Simulation summary

| formula | symmetry | system | functional | remark | result |
|---|---|---|---|---|---|
| Hf$_{3}$TaS$_{2}$Se$_{6}$ | P2/m | two-dimensional crystal, 1 layer | HSE06+D3(BJ) | doubtful | DOS within ~0.2 eV of E$_{F}$ 0.253 states/eV per atom |
| AgSnCrSe$_{3}$ | Cmcm | (1 1 0)-oriented surface, 10.8 Å film | r2SCAN meta-GGA | - | DOS within ~0.2 eV of E$_{F}$ 0.161 states/eV per atom; spin polarization around the Fermi energy 99.33 %; highest spin magnetic moment among all atomic sites 3.121 μB |
| AuInBi | P6$_{3}$mc | (11-20)-oriented surface, 4.5 Å film | GGA-PBEsol | - | DOS within ~0.2 eV of E$_{F}$ 0.720 states/eV per atom |
| ZrAu$_{2}$Al$_{2}$ | P4/nmm | (1 0 0)-oriented surface, 4.1 Å film | DFT-LDA | - | DOS within ~0.2 eV of E$_{F}$ 0.770 states/eV per atom |
| TiTa4Mn5 | P4/mmm | - | HISS | - | DOS within ~0.2 eV of E$_{F}$ 0.195 states/eV per atom |
| Au$_{5}$Cu$_{4}$Ge | P4/mmm | (1 0 1)-oriented surface, 12.2 Å film | HSE06 hybrid DFT | - | DOS within ~0.2 eV of E$_{F}$ 0.223 states/eV per atom |
| L12 Au$_{3}$Cu | - | (3 1 1)-oriented surface, 3.6 Å film | WC | doubtful | DOS within ~0.2 eV of E$_{F}$ 0.274 states/eV per atom |
| Y$_{5}$Fe$_{2}$ | C2/c | (0 0 1)-oriented surface, 10.3 Å film | r2SCAN meta-GGA | - | DOS within ~0.2 eV of E$_{F}$ 0.954 states/eV per atom |
| LaRuSn | - | (001)-cut slab, about 10 Å thick (on the ordered crystal's own axes) | GGA-PBEsol | - | DOS within ~0.2 eV of E$_{F}$ 0.470 states/eV per atom |
| RaCrS$_{2}$ | P4/nmm | - | r2SCAN meta-GGA | - | DOS within ~0.2 eV of E$_{F}$ 0.176 states/eV per atom; spin polarization around the Fermi energy 100 %; highest spin magnetic moment among all atomic sites 3.522 μB |
| Sr$_{2}$InSn | P2$_{1}$/m | (1 0 0)-oriented surface, 12.5 Å film | r2SCAN meta-GGA | - | DOS within ~0.2 eV of E$_{F}$ 0.604 states/eV per atom |
| MgAg$_{2}$Cu | I-4m2 | (1 0 0)-oriented surface, 3.9 Å film | v2-sregTM | - | DOS within ~0.2 eV of E$_{F}$ 0.395 states/eV per atom |
| Pd4Au3Al | I4/mmm | (100) surface, 6.1 Å film | HSE06 hybrid DFT | - | DOS within ~0.2 eV of E$_{F}$ 0.302 states/eV per atom |
| Pt$_{3}$Cu$_{2}$ | P-3m1 | (10-10)-oriented surface, 9.4 Å film | GGA-PBEsol | - | DOS within ~0.2 eV of E$_{F}$ 0.980 states/eV per atom |
| UBC | Cmcm | - | HSE06 hybrid DFT | - | DOS within ~0.2 eV of E$_{F}$ 0.628 states/eV per atom |
| CaF2-type iron disilicide | - | (1 1 0)-oriented surface, 9.4 Å film | r2SCAN meta-GGA | - | DOS within ~0.2 eV of E$_{F}$ 0.653 states/eV per atom |
| Ir$_{3}$Zn | I4/mmm | (1 0 0)-oriented surface, 5.7 Å film | vdW-DF3-opt2 | - | DOS within ~0.2 eV of E$_{F}$ 1.101 states/eV per atom |
| B2 ScAg | Pm-3m | - | r2SCAN+rVV10 | - | DOS within ~0.2 eV of E$_{F}$ 0.707 states/eV per atom; ⟨v$_{F}$⟩ 5.296 10⁵ m/s |
| Hf5RuRh4 | - | (110) film, about 9 Å thick | r2SCAN meta-GGA | - | DOS within ~0.2 eV of E$_{F}$ 0.524 states/eV per atom |
| Ca$_{3}$Al$_{2}$Si$_{2}$ | Immm | (1 0 0)-oriented surface, 10.2 Å film | HSE06 hybrid DFT | - | DOS within ~0.2 eV of E$_{F}$ 0.573 states/eV per atom |
| YFe$_{4}$Sn$_{6}$ | - | (001)-cut slab, about 9 Å thick (on the ordered crystal's own axes) | AM05 | - | DOS within ~0.2 eV of E$_{F}$ 0.784 states/eV per atom; spin polarization around the Fermi energy -31.13 %; highest spin magnetic moment among all atomic sites 1.837 μB |
| SrYAu$_{2}$Zn$_{2}$ | P-3m1 | - | GGA-PBEsol | - | DOS within ~0.2 eV of E$_{F}$ 0.668 states/eV per atom |
| Ca$_{6}$PdBi$_{2}$ | P-62m | - | GGA-PBEsol | - | DOS within ~0.2 eV of E$_{F}$ 0.713 states/eV per atom; modulus of rigidity (Hill average) 19.94 GPa; modulus of elasticity (Hill average) 50.67 GPa; c$_{11}$ 62.93 GPa; c$_{12}$ 24.30 GPa; c$_{13}$ 24.33 GPa |
| Co2Ni2GeSi3 | Fmm2 | (110) surface, 11.0 Å film | r2SCAN meta-GGA | - | DOS within ~0.2 eV of E$_{F}$ 0.439 states/eV per atom; highest spin magnetic moment among all atomic sites 0.846 μB |